Compound & Symmetry & Case & Method & Remark & Result \\
\hline
cubic Ni$_{3}$Si & Pm$\bar{3}$m & Pt on the Si site (PtSi), element-rich limits at μ$_{i}$ = μ$_{i}$(pure element) or where a vacancy formation energy reaches zero, other compounds neglected & optB86b-vdW on r2SCAN geometries & not checked against measurements & Pt impurity formation energy in the Ni-rich limit, referenced to bulk Pt 0.71 eV; Pt impurity formation energy in the Si-rich limit, referenced to bulk Pt 2.52 eV \\
monoclinic Ni$_{3}$Sn$_{4}$ & C2/m & - & r2SCAN meta-GGA & not checked against measurements & ballistic conductance per unit area across the (111) plane 0.569 ×10¹⁵ S/m²; mean ballistic G/A, averaged over all planes 0.528 ×10¹⁵ S/m² \\
Ru(10$\bar{1}$0) at zero adsorbate coverage & - & etch step O2(g) → 2 O (each on 2 Ru) (O2 breaking its O-O bond), surface area of 0.92 nm² per cell & r2SCAN+rVV10 & not checked against measurements; no saddle was found; r2SCAN+rVV10's magnetism here may be an artefact & E$_{a}$ from the initial state of the path 0.00 eV \\
clean monoclinic HfO$_{2}$($\bar{1}$11) surface & - & ligand transfer O* + CH3COCl → O-CO(CH3)* + Cl*, which hands Cl to a top Hf atom (originally bonded to 6 O), surface area of 1.31 nm² per cell & HSE06-D3(BJ)//r2SCAN+rVV10 & not checked against measurements & pre-reaction adsorption energy, negative for a bound state -1.09 eV; reaction energy referenced to the separated reactants -3.06 eV \\